Simulation summary

Task: estimate the rev-vdW-DF2 result for the Ge_{Al} defect (site 2 of 2) in ordered CoGa0.25Al0.75 (Pmmm) (1 of 12 replaced) (remark: doubtful: it includes the strain energy of another functional's geometry).
Answer: substitution energy 1.06 eV

Task: estimate the r²SCAN+rVV10 result for the Ni_{Ge} defect in argutite (GeO2) (1 of 16 replaced) (remark: doubtful: it includes the strain energy of another functional's geometry).
Answer: substitution energy 3.29 eV

Task: estimate the HSE06 result for the Ge_{In} defect (site 2 of 4) in ordered In0.75Ga0.25As (Amm2) (1 of 12 replaced) (remark: doubtful: it includes the strain energy of another functional's geometry).
Answer: substitution energy 1.43 eV

Task: estimate the PET-OMat-S (machine-learned potential) result for the Ag_{Ru} defect in MgLaRu2Ge2 (P4mm) (1 of 8 replaced).
Answer: substitution energy 1.22 eV